Calculated properties

compound  system  functional  remark  G(products) − G(reactants) at 25 °C with each gas at 1 bar [eV]  G(products) − G(reactants) at 400 °C with each gas at 1 bar [eV]  G(products) − G(reactants) at 900 °C with each gas at 1 bar [eV]
amorphous SiOₓ with x = 1.75 (modelled as Si40O70)  reaction Si-Si + HBr → Si-Br + H-Si of one molecule with one Si-Si bond, at one 2.37 Å bond picked for a low transition state, with the attacked Si bonded to 3 O and 1 Si, and the leaving Si to 3 O and 1 Si at angles of 107°, 110° and 112° to the bond  r2SCAN+rVV10  this method missed its lab check on reaction energies; the glass is a bond-switching model  -0.33  0.27  1.05